At the PBEsol level, Sr₄Ni₃PtIn₄ (space group Pm, #6) shows an enthalpy of formation of -0.38 eV atom⁻¹.
According to MACE-MPA-0 (machine-learned potential), SrMg₅P₄ (space group P3̄m1, #164) has an enthalpy of formation of -0.79 eV atom⁻¹.
According to SCAN+rVV10, YSc₂Se₃ (space group P3̄m1, #164) (remark: doubtful: it includes the strain energy of another functional's geometry) has an enthalpy of formation of -1.85 eV atom⁻¹.
At the PBEsol level, Co₂AgCu₃Al₂ (space group R3m, #160) shows an enthalpy of formation of -0.07 eV atom⁻¹.